Compound  Space group  System  measured  Functional  Result
Co3Ni4  I4/mmm  neutral Co vacancy  -  r2SCAN  M_tot(with vacancy) − M_tot(pristine) -1.64 μB
IrCa2O4  P-62m  -  -  r2SCAN  mass density 6.65 g/cc; energy relative to the most stable decomposition products 44 meV atom⁻¹; cohesion energy 5.48 eV/atom; DOS at EF 0.18 per eV per atom
Y2MgHfTe6  P-31m  -  -  r2SCAN+rVV10  mass density 6.01 g/cc; energy relative to the most stable decomposition products 51 meV atom⁻¹; cohesion energy 4.51 eV/atom
LiAlS2  P-4m2  -  -  HSE06  calculated VBM–CBM gap 4.3 eV
CO4SF2  P-42_1m  -  -  HSE06  calculated Eg (direct) 7.57 eV
Ti8O15  P-1  -  formation enthalpy = -7105 kJ/mol (298 K)  r2SCAN  formation enthalpy -3.3 eV/atom
PdBa2O3  Immm  -  -  r2SCAN+rVV10  bulk elastic modulus 101 GPa
TiSi2N4  R-3  (11-20) surface  -  r2SCAN  valence band maximum below the vacuum level 6.2 eV